PBEsol run on TaC (space group Fm-3m), randomly distributed substitutional Al on Ta sites, 12.0 per 100 lattice sites, or 24% of the Ta sites finished: root-mean-square displacement of the atoms from their lattice sites = 0.04 Å, largest principal strain against the perfect crystal at equal volume (in any cell, uncertain by up to 2 points) = 0.1 %
PBEsol run on Ir (space group Fm-3m), randomly placed interstitial O atoms, 5.8 per 100 lattice sites finished: root-mean-square displacement of the atoms from their lattice sites = 0.15 Å, largest principal strain against the perfect crystal at equal volume (in any cell, uncertain by up to 2 points) = 0.2 %, mean number of Ir neighbors of an interstitial = 4
PBEsol run on TaN (space group P-6m2), randomly placed N vacancies, 2.9 per 100 lattice sites, or 6% of the N sites finished: root-mean-square displacement of the atoms from their lattice sites = 0.01 Å, largest principal strain against the perfect crystal at equal volume (in any cell, uncertain by up to 2 points) = 0.1 %
PBEsol run on Al3Zr (space group I4/mmm), randomly distributed substitutional Al on Zr sites, D023 structure, 5.8 per 100 lattice sites, or 23% of the Zr sites finished: root-mean-square displacement of the atoms from their lattice sites = 0.07 Å, largest principal strain against the perfect crystal at equal volume (in any cell, uncertain by up to 2 points) = 1.5 %
PBEsol run on Mo (space group Im-3m), randomly placed interstitial C atoms, 3.0 per 100 lattice sites finished: root-mean-square displacement of the atoms from their lattice sites = 0.12 Å, largest principal strain against the perfect crystal at equal volume (in any cell, uncertain by up to 2 points) = 0.6 %, mean number of Mo neighbors of an interstitial = 6
PBEsol run on IrAl (space group Pm-3m), N atoms randomly occupying interstitial sites, 2.8 per 100 lattice sites, begun on the site that a DFT search chose (remark: the interstitials may not be on their most stable site; many interstitials left their starting site) finished: root-mean-square displacement of the atoms from their lattice sites = 0.13 Å, largest principal strain against the perfect crystal at equal volume (in any cell, uncertain by up to 2 points) = 1.4 %, mean number of Al neighbors of an interstitial = 2.9, mean number of Ir neighbors of an interstitial = 2
PBEsol run on HfN (space group Fm-3m), Hf lattice sites left vacant at random, 12.0 per 100 lattice sites, or 24% of the Hf sites finished: root-mean-square displacement of the atoms from their lattice sites = 0.24 Å, largest principal strain against the perfect crystal at equal volume (in any cell, uncertain by up to 2 points) = 1.2 %
PBEsol run on Al5W (space group P6322), randomly placed W atoms on Al sites, 6.2 per 100 lattice sites, or 8% of the Al sites finished: root-mean-square displacement of the atoms from their lattice sites = 0.08 Å, largest principal strain against the perfect crystal at equal volume (in any cell, uncertain by up to 2 points) = 1.0 %
PBEsol run on W2N (space group I4_1/amd), N lattice sites left vacant at random, 6.2 per 100 lattice sites, or 19% of the N sites finished: root-mean-square displacement of the atoms from their lattice sites = 0.09 Å, largest principal strain against the perfect crystal at equal volume (in any cell, uncertain by up to 2 points) = 1.4 %
PBEsol run on IrSi (space group Pnma), O atoms randomly occupying interstitial sites, 6.0 per 100 lattice sites (remark: part may come from the host's own distortion) finished: root-mean-square displacement of the atoms from their lattice sites = 0.22 Å, largest principal strain against the perfect crystal at equal volume (in any cell, uncertain by up to 2 points) = 2.2 %, mean number of Si neighbors of an interstitial = 1.5, mean number of Ir neighbors of an interstitial = 3
PBEsol run on TiC (space group Fm-3m), randomly placed N atoms on C sites, 2.9 per 100 lattice sites, or 6% of the C sites finished: root-mean-square displacement of the atoms from their lattice sites = 0.01 Å, largest principal strain against the perfect crystal at equal volume (in any cell, uncertain by up to 2 points) = 0.1 %
PBEsol run on TiN (space group Fm-3m), randomly distributed substitutional Cl on N sites, 2.9 per 100 lattice sites, or 6% of the N sites finished: root-mean-square displacement of the atoms from their lattice sites = 0.12 Å, largest principal strain against the perfect crystal at equal volume (in any cell, uncertain by up to 2 points) = 0.2 %